Within ωB97M-V//ωB97X-D3(BJ), gaseous Ge(hmds)(OH) (name: (bis(trimethylsilyl)amido)(hydroxo)germanium) is found to have a ΔE_relax (cation, neutral geometry → cation geometry) of -0.71 eV.

gaseous WCl5(NHtBu) (name: (tert-butylamido)pentachlorotungsten) was studied in ωB97M-V//ωB97X-D3(BJ) (remark: the ion is at best metastable), where its ΔE_relax (cation, neutral geometry → cation geometry) equals -1.01 eV.